ZnF2 (110) surface, reaction Zn(acac)* + F* + Hacac(g) → Zn(acac)2* + HF(g) at a top Zn atom (originally bonded to 5 F), 1.65 nm^2 surface supercell / r2SCAN+rVV10 (remark: not checked against measurements; a state may be metastable; crowded by its periodic images) / ΔE of ligand uptake: 0.39 eV
fluorinated m-HfO2(-111) with 18.3 F/nm², reaction Hf(NH2)* + F* + NH3(g) → Hf(NH2)2* + HF(g) at a top Hf atom (originally bonded to already come out onto the surface, 6.3 Å from its site, and has 6 F), reconstructed surface, 1.31 nm² cell / ωB97M-V//r2SCAN+rVV10 (remark: not checked against measurements; the surface has many rebuilt forms, and lower ones may exist; the surface is metastable, as it has a lower form) / ΔE of ligand uptake: 0.74 eV
LaF3 (0001) surface, reaction La* + F* + HCOOH(g) → La(HCOO)* + HF(g) at a top La atom (originally bonded to 9 F), 1.33 nm^2 surface supercell / rev-vdW-DF2//r2SCAN+rVV10 (remark: not checked against measurements) / ΔE of ligand uptake: 0.05 eV
α-AlF3(01-12) at its fivefold site, reaction Al* + F* + C2H6(g) → Al(C2H5)* + HF(g) at a top Al atom (originally bonded to 5 F), 1.92 nm² cell / HSE06-D3(BJ)//r2SCAN+rVV10 (remark: not checked against measurements; a state may be metastable) / ΔE of ligand uptake: 2.54 eV
a-SiO2 with 1.4 free OH/nm², reaction Si* + CH3COOH(g) → Si(CH3COO)* + H* (on O) at a top Si atom (originally bonded to 4 O), 1.45 nm^2 surface supercell / HSE06-D3(BJ)//r2SCAN+rVV10 (remark: not checked against measurements; one patch of a glass that a learned potential made; the site is in a strained three-membered ring; the surface is metastable, as it has a lower form) / ΔE of ligand uptake: -1.88 eV
InF3(01-12), reaction In* + F* + Zn(C2H5)2(g) → In(C2H5)* + ZnF(C2H5)(g) at a top In atom (originally bonded to 6 F), 1.17 nm² cell / ωB97M-V//r2SCAN+rVV10 (remark: not checked against measurements; a state may be metastable) / ΔE of ligand uptake: 0.23 eV
YF3 (010) surface, reaction Y* + F* + Hhfac(g) → Y(hfac)* + HF(g) at a top Y atom (originally bonded to 8 F), 1.66 nm^2 surface supercell / ωB97M-V//r2SCAN+rVV10 (remark: not checked against measurements) / ΔE of ligand uptake: -0.35 eV
GaF3 (01-12) facet at its site of sixfold coordination, reaction GaCl2* + F* + HCl(g) → GaCl3* + HF(g) at a top Ga atom (originally bonded to 6 F), 2.01 nm^2 surface supercell / rev-vdW-DF2//r2SCAN+rVV10 (remark: not checked against measurements; a state may be metastable) / ΔE of ligand uptake: 0.50 eV
HfF4 (100) surface, reaction Hf(SCH3)2* + F* + CH3SH(g) → Hf(SCH3)3* + HF(g) at a top Hf atom (originally bonded to 6 F), 1.52 nm^2 surface supercell / ωB97M-V//r2SCAN+rVV10 (remark: not checked against measurements; a state may be metastable) / ΔE of ligand uptake: 0.81 eV
CoCl2(10-14), reaction CoH* + Cl* + H2(g) → CoH2* + HCl(g) at a top Co atom (originally bonded to 5 Cl), 1.49 nm² cell / RPBE//r2SCAN+rVV10 (remark: not checked against measurements; a state may be metastable; another spin state is close in energy; includes a rearrangement of the surface) / ΔE of ligand uptake: 0.35 eV
adsorbate-free In2O3(111) (bixbyite), reaction In(tfac)2* + Htfac(g) → In(tfac)3* + H* (on O) (tfac = trifluoroacetylacetonate) at a top In atom (originally bonded to 5 O), 1.78 nm^2 surface supercell / ωB97M-V//r2SCAN+rVV10 (remark: not checked against measurements; a state may be metastable; crowded by its periodic images) / ΔE of ligand uptake: -1.51 eV
fluorinated α-Al2O3(0001), with 15.3 F per nm², reaction Al* + DME(g) → Al(DME)* (DME = 1,2-dimethoxyethane) at a top Al atom (originally bonded to 3 O and 3 F), 1.37 nm² cell / HSE06-D3(BJ)//r2SCAN+rVV10 (remark: not checked against measurements; a state may be metastable) / ΔE of ligand uptake: 0.36 eV
adsorbate-free Sc2O3(111) (bixbyite), reaction Sc* + CF3COOH(g) → Sc(CF3COO)* + H* (on O) at a top Sc atom (originally bonded to 5 O), 1.67 nm^2 surface supercell / ωB97M-V//r2SCAN+rVV10 (remark: not checked against measurements; a state may be metastable) / ΔE of ligand uptake: -2.74 eV
ZrF4(100) in the β phase, reaction Zr* + F* + HCl(g) → ZrCl* + HF(g) at a top Zr atom (originally bonded to 6 F), 1.54 nm^2 surface supercell / rev-vdW-DF2//r2SCAN+rVV10 (remark: not checked against measurements) / ΔE of ligand uptake: 0.27 eV
unmodified β-Ga2O3(010) surface, reaction Ga(acnac)2* + Hacnac(g) → Ga(acnac)3* + H* (on O) (acnac = 4-iminopent-2-en-2-olate) at a top Ga atom (originally bonded to 3 O), 1.37 nm^2 surface supercell / HSE06-D3(BJ)//r2SCAN+rVV10 (remark: not checked against measurements; a state may be metastable; crowded by its periodic images; the surface is metastable, as it has a lower form) / ΔE of ligand uptake: -0.87 eV
bare (100) facet of CaO, reaction Ca(acac)* + Hacac(g) → Ca(acac)2* + H* (on O) at a top Ca atom (originally bonded to 5 O), 1.37 nm^2 surface supercell / HSE06-D3(BJ)//r2SCAN+rVV10 (remark: not checked against measurements) / ΔE of ligand uptake: -2.21 eV